Simulation summary

Compound, Space group, Functional, Remark, net magnetization [μB per atom]
Hf2NbC3, Pnma, r2SCAN meta-GGA, -, 0.00
Ga24SnSi7C8N24, Cm, r2SCANh, -, 0.00
Ca3Ga2Ge3O12 garnet, -, r2SCAN meta-GGA, -, 0.00
Fe7Ga3, C2/m, r2SCAN meta-GGA, -, 1.77
BaPbCl2F2, P4mm, HSE06 hybrid DFT, -, 0.00
TaCo6Al5, Cmmm, r2SCAN meta-GGA, -, 0.00
Sc15NbGe32, Cm, r2SCAN meta-GGA, -, 0.00
Sc(TeO3)F, P21/m, r2SCAN meta-GGA, -, 0.00
K2AsP2, Fmmm, optB86b-vdW, -, 0.00
In7Ga24ZrN32, P-43m, r2SCANh, -, 0.00
Gd2ReO5, P4/n, r2SCAN meta-GGA, -, 0.00
Hf3AlGe5, Amm2, r2SCAN meta-GGA, -, 0.00
Ca3In2Br8, R-3m, r2SCAN+rVV10, -, 0.00
DyHg2Sn, P4/mmm, r2SCAN meta-GGA, 4f moments left out, 0.00
YGa7N8, Cm, r2SCAN meta-GGA, -, 0.00
Mg7Hg8CdO16, C2/m, B3LYP, -, 0.00
NaInSi2O6, C2/c, r2SCAN meta-GGA, -, 0.00
YHfZr2N4, R3m, r2SCAN meta-GGA, -, 0.00
Ti4CO, Imma, r2SCAN meta-GGA, the magnetic order is undecided, 0.13
Cu3Co9O16, C222, r2SCAN+U, -, 0.00
B2 RuGa, -, r2SCAN meta-GGA, -, 0.00
MgZr2N3, C2/m, r2SCAN meta-GGA, -, 0.00
Ag6PdF12, R-3, r2SCAN meta-GGA, -, 0.11
Ag2TeBr6, R-3, r2SCAN+D4, -, 0.00
Li6Ag2Sn, R-3m, r2SCAN+rVV10, -, 0.00
Nb7Co6, R-3m, r2SCAN meta-GGA, -, 0.00
PbBrF, P4/nmm, r2SCAN+rVV10, -, 0.00
La4Au2O, Fd-3m, r2SCAN+rVV10, -, 0.00
PbTi2SnO6, P4mm, r2SCAN meta-GGA, -, 0.00
TaNb3V4O20, Pm, r2SCAN meta-GGA, -, 0.00
Ag2HgGeSe2S2, P1, r2SCAN+rVV10, -, 0.00
tetradymite-type Sb2Te2Se, -, r2SCAN+rVV10, -, 0.00